Simulation summary

formula & case & functional & remark & result \\
\hline
clean Si(001)-2×1 with one Ge atom just underneath the site & reaction AsH3(g) → AsH2* + H* (dissociative adsorption) at the two atoms of one dimer (bare Si and bare Si), 2.36 nm² cell & transition-state theory on rev-vdW-DF2//r2SCAN+rVV10 & r2SCAN+rVV10 missed its lab check on barriers & log10 of the rate in s⁻¹ per unoccupied site for gas-phase reactant at 1 Torr crossing the barrier at 400 °C 4.3; log10 of the rate in s⁻¹ per unoccupied site for gas-phase reactant at 1 Torr crossing the barrier at 600 °C 4.0; log10 of the rate in s⁻¹ per unoccupied site for gas-phase reactant at 1 Torr crossing the barrier at 800 °C 3.7; log10 of the rate in s⁻¹ per unoccupied site for gas-phase reactant at 1 Torr crossing the barrier at 1000 °C 3.6; base-10 logarithm of the rate constant (s⁻¹) at 400 °C, with the adsorbed state as the initial state 8.9; base-10 logarithm of the rate constant (s⁻¹) at 600 °C, with the adsorbed state as the initial state 9.8 \\
hydroxylated rutile SnO$_{2}$(110) with 4.7 terminal and 4.7 bridging OH groups per nm² & reaction (O)2Sn(NMe2)2* + H2O → (O)2Sn(NMe2)(OH)* + HNMe2 (co-reactant's ligand exchange; following O-H* + Sn(NMe2)4 → O-Sn(NMe2)3* + HNMe2 and then O-H* + O-Sn(NMe2)3* → (O)2Sn(NMe2)2* + HNMe2; the grafted Sn is bonded to two O of the surface), 1.29 nm² cell & transition-state theory on rev-vdW-DF2//r2SCAN+rVV10 & r2SCAN+rVV10 missed its lab check on barriers; a lower path may exist; sensitive to the slab's thickness; the products lie above the transition state; the starting fragment isn't quite the equation's & log10 of the rate in s⁻¹ per unoccupied site for gas-phase reactant at 1 Torr crossing the barrier at 100 °C 4.4; log10 of the rate in s⁻¹ per unoccupied site for gas-phase reactant at 1 Torr crossing the barrier at 200 °C 3.7; log10 of the rate in s⁻¹ per unoccupied site for gas-phase reactant at 1 Torr crossing the barrier at 300 °C 3.3; log10 of the rate in s⁻¹ per unoccupied site for gas-phase reactant at 1 Torr crossing the barrier at 400 °C 3.1; base-10 logarithm of the rate constant (s⁻¹) at 100 °C, with the adsorbed state as the initial state 6.7; base-10 logarithm of the rate constant (s⁻¹) at 200 °C, with the adsorbed state as the initial state 8.0 \\
Cl-terminated Si(001)-(2×1) except at the reaction site & reaction GeH4(g) → GeH3* + H* (dissociative adsorption) at the two atoms of one dimer (bare Si and bare Si), 2.36 nm² cell & transition-state theory on RPBE//r2SCAN+rVV10 & r2SCAN+rVV10 missed its lab check on barriers & log10 of the rate in s⁻¹ per unoccupied site for gas-phase reactant at 1 Torr crossing the barrier at 400 °C 0.7; log10 of the rate in s⁻¹ per unoccupied site for gas-phase reactant at 1 Torr crossing the barrier at 600 °C 1.3; log10 of the rate in s⁻¹ per unoccupied site for gas-phase reactant at 1 Torr crossing the barrier at 800 °C 1.6; log10 of the rate in s⁻¹ per unoccupied site for gas-phase reactant at 1 Torr crossing the barrier at 1000 °C 1.9 \\
amorphous SiO2 with 4.1 F per nm² & ligand transfer F* + SiHCl(CH3)2 → Cl* + SiHF(CH3)2, which hands Cl to a top Si atom (originally bonded to 3 O and 1 F), 1.45 nm² cell & transition-state theory on RPBE//r2SCAN+rVV10 & r2SCAN+rVV10 missed its lab check on barriers; one patch of a glass that a learned potential made & base-10 logarithm of the forward rate per unoccupied site in s⁻¹, from the gas at 1 Torr, 150 °C -26.9; base-10 logarithm of the forward rate per unoccupied site in s⁻¹, from the gas at 1 Torr, 250 °C -21.7; base-10 logarithm of the forward rate per unoccupied site in s⁻¹, from the gas at 1 Torr, 350 °C -18.2 \\
H-covered Ge(001)-2×1 & reaction PH3(g) + H* → PH2* + H2(g) (exchange with a surface group; the two bonds swap partners) at a surface Sn atom next to Ge, 2.56 nm² cell & transition-state theory on rev-vdW-DF2//r2SCAN+rVV10 & not checked against measurements & log10 of the rate in s⁻¹ per unoccupied site for gas-phase reactant at 1 Torr crossing the barrier at 300 °C -8.8; log10 of the rate in s⁻¹ per unoccupied site for gas-phase reactant at 1 Torr crossing the barrier at 400 °C -7.0; log10 of the rate in s⁻¹ per unoccupied site for gas-phase reactant at 1 Torr crossing the barrier at 500 °C -5.6 \\
H-covered InP(001)-2×2 & reaction Al(CH3)3(g) + H* → Al(CH3)2* + CH4(g) (exchange with a surface group; the molecule's C atom bonds to the surface group's H atom, and the rest of the molecule stays on the surface) at a surface P atom, one H on each dimer, 1.39 nm² cell & transition-state theory on ωB97M-V//r2SCAN+rVV10 & not checked against measurements & log10 of the rate in s⁻¹ per unoccupied site for gas-phase reactant at 1 Torr crossing the barrier at 400 °C -0.4; log10 of the rate in s⁻¹ per unoccupied site for gas-phase reactant at 1 Torr crossing the barrier at 550 °C -0.2; log10 of the rate in s⁻¹ per unoccupied site for gas-phase reactant at 1 Torr crossing the barrier at 700 °C -0.1; base-10 logarithm of the rate constant (s⁻¹) at 400 °C, with the adsorbed state as the initial state 4.2; base-10 logarithm of the rate constant (s⁻¹) at 550 °C, with the adsorbed state as the initial state 5.7; base-10 logarithm of the rate constant (s⁻¹) at 700 °C, with the adsorbed state as the initial state 6.8 \\
clean Si(001)-2×1 with one Sn atom at the nearest top-layer site of the same type, not bonded to the site & reaction AsH3(g) → AsH2* + H* (dissociative adsorption) at the two atoms of one dimer (bare Si and bare Si), 2.36 nm² cell & transition-state theory on RPBE//r2SCAN+rVV10 & r2SCAN+rVV10 missed its lab check on barriers & log10 of the rate in s⁻¹ per unoccupied site for gas-phase reactant at 1 Torr crossing the barrier at 400 °C 0.7; log10 of the rate in s⁻¹ per unoccupied site for gas-phase reactant at 1 Torr crossing the barrier at 600 °C 1.1; log10 of the rate in s⁻¹ per unoccupied site for gas-phase reactant at 1 Torr crossing the barrier at 800 °C 1.4; log10 of the rate in s⁻¹ per unoccupied site for gas-phase reactant at 1 Torr crossing the barrier at 1000 °C 1.7 \\
clean Si(001)-2×1 with one C atom at the nearest top-layer site of the same type, not bonded to the site & reaction Si2H6(g) → Si2H5* + H* (dissociative adsorption) at the two atoms of one dimer (bare Si and bare Si), 2.36 nm² cell & transition-state theory on HSE06-D3(BJ)//r2SCAN+rVV10 & r2SCAN+rVV10 missed its lab check on barriers & log10 of the rate in s⁻¹ per unoccupied site for gas-phase reactant at 1 Torr crossing the barrier at 600 °C 4.6; log10 of the rate in s⁻¹ per unoccupied site for gas-phase reactant at 1 Torr crossing the barrier at 800 °C 4.1; log10 of the rate in s⁻¹ per unoccupied site for gas-phase reactant at 1 Torr crossing the barrier at 1000 °C 3.8; base-10 logarithm of the rate constant (s⁻¹) at 400 °C, with the adsorbed state as the initial state 10.7; base-10 logarithm of the rate constant (s⁻¹) at 600 °C, with the adsorbed state as the initial state 11.0; base-10 logarithm of the rate constant (s⁻¹) at 800 °C, with the adsorbed state as the initial state 11.2 \\
bare silicon (001) wafer surface, 2×1 reconstructed & reaction AsH3(g) → AsH2* + H* (dissociative adsorption; AsH2 goes to the Si atom and H to the Sb atom) at the two atoms of one dimer (bare Si and bare Sb), 2.36 nm² cell & transition-state theory on r2SCAN+rVV10 & this method missed its lab check on barriers; a barrierless path may exist; a lower path may exist & log10 of the rate in s⁻¹ per unoccupied site for gas-phase reactant at 1 Torr crossing the barrier at 400 °C 0.8; log10 of the rate in s⁻¹ per unoccupied site for gas-phase reactant at 1 Torr crossing the barrier at 600 °C 1.4; log10 of the rate in s⁻¹ per unoccupied site for gas-phase reactant at 1 Torr crossing the barrier at 800 °C 1.8; log10 of the rate in s⁻¹ per unoccupied site for gas-phase reactant at 1 Torr crossing the barrier at 1000 °C 2.1 \\
(010) surface of fluorinated β-Ga$_{2}$O$_{3}$, 11.6 F atoms/nm² & ligand transfer F* + GeCl4 → Cl* + GeFCl3, which hands Cl to a top Ga atom (originally bonded to 3 F and 2 O), 1.37 nm² cell & transition-state theory on rev-vdW-DF2//r2SCAN+rVV10 & r2SCAN+rVV10 missed its lab check on barriers; the products lie above the transition state; the surface is metastable, as it has a lower form & base-10 logarithm of the forward rate per unoccupied site in s⁻¹, from the gas at 1 Torr, 150 °C 1.0; base-10 logarithm of the forward rate per unoccupied site in s⁻¹, from the gas at 1 Torr, 250 °C 0.9; base-10 logarithm of the forward rate per unoccupied site in s⁻¹, from the gas at 1 Torr, 350 °C 0.8; base-10 logarithm of the forward rate constant in s⁻¹ at 150 °C, with the adsorbed state as the initial state 6.9; base-10 logarithm of the forward rate constant in s⁻¹ at 250 °C, with the adsorbed state as the initial state 7.9; base-10 logarithm of the forward rate constant in s⁻¹ at 350 °C, with the adsorbed state as the initial state 8.7 \\
Cl-covered Ge(111) & reaction SiH3(g) + Cl* → SiH3Cl(g) (abstraction by a radical) at a surface Ge atom, 1.25 nm² cell & transition-state theory on HSE06-D3(BJ)//r2SCAN+rVV10 & r2SCAN+rVV10 missed its lab check on barriers & log10 of the rate in s⁻¹ per unoccupied site for gas-phase reactant at 1 Torr crossing the barrier at 300 °C 4.0; log10 of the rate in s⁻¹ per unoccupied site for gas-phase reactant at 1 Torr crossing the barrier at 400 °C 4.0; log10 of the rate in s⁻¹ per unoccupied site for gas-phase reactant at 1 Torr crossing the barrier at 500 °C 4.1; base-10 logarithm of the rate constant (s⁻¹) at 300 °C, with the adsorbed state as the initial state 11.2 \\
HfO$_{2}$(-111) (monoclinic, fluorinated surface, 18.3 F/nm²) & ligand transfer F* + BBr3 → Br* + BFBr2, which hands Br to a top Hf atom (originally bonded to 5 F and 3 O), 1.31 nm² cell & transition-state theory on RPBE//r2SCAN+rVV10 & r2SCAN+rVV10 missed its lab check on barriers; a lower path may exist; a surface atom is also pulled from its site; the starting site has a lower form; the surface is metastable, as it has a lower form & base-10 logarithm of the forward rate per unoccupied site in s⁻¹, from the gas at 1 Torr, 150 °C -9.5; base-10 logarithm of the forward rate per unoccupied site in s⁻¹, from the gas at 1 Torr, 250 °C -7.5; base-10 logarithm of the forward rate per unoccupied site in s⁻¹, from the gas at 1 Torr, 350 °C -6.1 \\